Calculated properties

When trigonal Sr₂TeI₂ [P-3m1, No. 164] (+2% biaxial strain in the (0001) plane) is calculated with vdW-DF-cx, the energy relative to the unstrained cell is 3.482 meV/atom and the mean in-plane stress, positive in tension is 0.656 GPa.
When monoclinic Ba₂Bi₂O₂S₃ [C2/m, No. 12] (-1.5% biaxial strain in the (100) plane) is calculated with r2SCAN, the energy relative to the unstrained cell is 2.683 meV/atom and the mean in-plane stress, positive in tension is -1.175 GPa.